Calculated properties

At the ωB97X-D3(BJ) level, the gas-phase oxidative addition of CH4 to MoBr4 to form MoH(CH3)Br4 shows a Δ‡S at 298 K and 1 bar (singlet PES, referenced to separated reactants) of -142.8 J/(mol K) and a ZPE correction to the singlet barrier height measured from the isolated reactants of 0.7 kJ mol⁻¹.
According to B3LYP-D4/C-PCM, transition state no. 3 for Ge-O bond cleavage of the GeO2 cluster model Ge(OH)3-OGe(OH)3 by aqueous H3O⁺-assisted acid hydrolysis (4 further explicit waters, etchant at 1 mol/L, associative path; at this point: H transfer) has a length of the Ge–O bond to the leaving group of 2.025 Å and an imaginary frequency magnitude of 456 1/cm.
At the RPBE//r2SCAN+rVV10 level, the removal of one surface atom as Ag(g) on N adsorbed on clean Ag(111), coverage 6.9 nm⁻² (0.86 nm² surface cell) (remark: not checked against measurements; a rebuilt layer, which a real surface needn't reach; an upper bound) shows a lowest removal energy found among the sites, with any ligands supplied by the surface of 2.65 eV.
According to DD-r2SCAN, a vacancy–N defect pair (v_Ga–N_O) in beta-gallia (with the Ga site 4-coordinated by O (⟨d⟩ = 1.84 Å) and the O site 3-coordinated by Ga (⟨d⟩ = 1.87 Å), net spin moment 1 μ_B at q = -1, 0 μ_B at q = -2, q = -1 metastable) (remark: one charge is never the lowest (negative U); the host also self-traps holes; from an extrapolated curve; such barriers missed their lab check, and real ones can be far lower) has a classical hole trapping barrier from configuration-coordinate potential energy curves, defect charge -2 before capture of 0.50 eV.